With r2SCAN+rVV10, we obtain for triclinic C14H6BiClN2O4 [P-1] a formation energy of -0.33 eV/atom. Calculations on monoclinic Sc2Ni2BiSb [Pm] with r²SCAN yield a formation energy of -0.84 eV/atom. Calculations on monoclinic Cs3Mg2PaS6 [C2/m] with r2SCAN+rVV10 yield a formation energy of -1.69 eV/atom. With r²SCAN, we obtain for orthorhombic CrSi2 [Fddd] a formation energy of -0.20 eV/atom. Experiment gives CrSi2 (P6222) a formation enthalpy of -23 kcal/mol (298 K). With r²SCAN, we obtain for cubic ZnZrF6 a formation energy of -3.48 eV/atom. Calculations on tetragonal MgCu5Ge2 [P4/mmm] with r²SCAN yield a formation energy of 0.03 eV/atom. Calculations on Au4Sn [C2/m] with r²SCAN yield a formation energy of 0.01 eV/atom. Calculations on Fe2CoPdPt4 [P4mm] with r²SCAN yield a formation energy of -0.24 eV/atom.